First-principles data

r2SCAN predicts that the Sc-Mg-Ru compound Sc2MgRu (No. 123) has a formation energy of -0.42 eV/atom.
r²SCAN+U predicts that the cobalt iron rhodium oxide CoFeRhO4 (No. 91) has a formation energy of -1.36 eV/atom.
r2SCAN gives AsNiP2Si (No. 8) a formation energy of -0.21 eV/atom.
r²SCAN+U predicts that Mn3SbO8 (P63mc) has a formation energy of -1.74 eV/atom.
r²SCAN+rVV10 gives C6H10BF4N3O2 (No. 4) a formation energy of -0.93 eV/atom.
r2SCAN gives the Sc-Zr-Ir compound ScZr2Ir3 (No. 164) a formation energy of -0.94 eV/atom.
r2SCAN gives Zr2TiPd4As4 (Pm) a formation energy of -0.87 eV/atom.
r2SCAN predicts that La2Au3Zn4Sn (P-4m2) has a formation energy of -0.59 eV/atom.
r²SCAN+rVV10 gives Ca4I2Te3 (No. 12) a formation energy of -1.86 eV/atom.
r2SCAN predicts that the Mg-Pd-Sn compound Mg2PdSn (No. 123) has a formation energy of -0.42 eV/atom.
r2SCAN gives Mn2FeRuN4 (P1) a formation energy of -0.17 eV/atom.
r2SCAN predicts that NbPd6Bi (P4/mmm) has a formation energy of -0.31 eV/atom.